DFT results

According to r2SCAN+rVV10, a Cr substitutional on Bi (Cr<sub>Bi</sub>) (6-fold site) in laitakarite (Bi<sub>4</sub>Se<sub>3</sub>) (R-3m) (sublattice concentration 1/16) (remark: doubtful: the moment doesn't fit the electron count, so bands are partly filled on this k-mesh) has a net magnetic moment of the simulation cell (spin only) of 3.438 μB and a largest local magnetic moment (spin contribution) of 3.437 μB.
According to PBEsol, an In substitutional on Si (In<sub>Si</sub>) in Li<sub>2</sub>CdSiO<sub>4</sub> (Pmn2<sub>1</sub>) (sublattice concentration 1/4) has a net magnetic moment of the simulation cell (spin only) of 1 μB and a largest local magnetic moment (spin contribution) of 0.160 μB.
According to r2SCAN, a neutral Br monovacancy (V<sub>Br</sub>) (4-fold site) in KBr<sub>3</sub> (potassium tribromide) (R-3m) (32 atoms per supercell) has a net magnetic moment of the simulation cell (spin only) of 1 μB and a largest local magnetic moment (spin contribution) of 0.426 μB.
According to r2SCAN+rVV10, a neutral Bi monovacancy (V<sub>Bi</sub>) in CaBi<sub>2</sub>O<sub>6</sub> (P4<sub>2</sub>/mnm) (36 atoms per supercell) has a net magnetic moment of the simulation cell (spin only) of 5 μB and a largest local magnetic moment (spin contribution) of 0.878 μB.
At the HLE17 level, a Cr substitutional on Cu (Cr<sub>Cu</sub>) in CuAuF<sub>5</sub> (C2/c) (sublattice concentration 1/4) shows a net magnetic moment of the simulation cell (spin only) of 5 μB and a largest local magnetic moment (spin contribution) of 2.963 μB.
At the PBEsol+SOC level, Ta substituting for Hf in CsRbAg2HfSe4 (P2) (1 in 4) (remark: doubtful: the moment doesn't fit the electron count, so bands are partly filled on this k-mesh) shows a net magnetic moment of the simulation cell (spin only) of 0.589 μB, a largest local magnetic moment (spin contribution) of 0.260 μB and a maximum magnitude of the site-projected orbital moment of 0.009 μB.
At the HISS level, As substituting for Al in NiAl2O4 (Fd-3m) (6.25% As) shows a net magnetic moment of the simulation cell (spin only) of 16 μB and a largest local magnetic moment (spin contribution) of 1.748 μB.
According to PBEsol, a Ru substitutional on In (Ru<sub>In</sub>) in wolframite indium orthoniobate (sublattice concentration 1/4) has a net magnetic moment of the simulation cell (spin only) of 1 μB and a largest local magnetic moment (spin contribution) of 0.653 μB.